Q: What does WC give for FeCoPtNi in P2/m, no. 10 ((100) in-plane biaxial strain of +2%)?
A: The density of states within about 0.2 eV of the Fermi level is 0.860 states/eV per atom, the mean Fermi velocity is 3.294 10⁵ m/s, the spin polarisation near the Fermi level is -53.18 % and the largest spin moment on one atom is 2.912 μB.

Task: estimate the DFT (PBEsol) result for Zr2Co2Li in Immm, no. 71 (-3% [010] uniaxial strain, lateral dimensions fixed).
Answer: energy relative to the unstrained cell 9.444 meV/atom and uniaxial stress, positive in tension -6.500 GPa